r2SCAN+rVV10 run on (101) surface of α-cristobalite SiO₂ with 4.9 Q³ silanols/nm², band of the symmetric Si-Cl stretch of Cl bonded to Si (one mode per cell) at the reacting site after the step O-H* + Si(nPr)Cl3 → O-SiCl3* + C3H8, cell covering 1.6 square nanometres (remark: the product may have lower forms; less sure, as it couples to atoms that were held) finished: share of the named motion in the band = 78 %
r2SCAN+rVV10 run on β-Si3N4(0001) with 6.0 NH2 and 6.0 NH per nm², band of the bend of NH bonded to two Si (mixed with the torsion of NH2 bonded to Si; the 3rd highest in wavenumber of 3 such; one mode per cell) at the reacting site before the step N-HfCl3* + NH3 → N-HfCl2(NH2)* + HCl (earlier: HfCl4 binds at N-H and loses Cl as HCl), 1.5 nm² cell finished: share of the named motion in the band = 54 %